First-principles data

SnHf3S6Se2, isolated sheet | rev-vdW-DF2 (remark: doubtful: it includes the strain energy of another functional's geometry) | energy of mixing from Sn2S3Se and Hf2S3Se as such sheets 42.25 meV/atom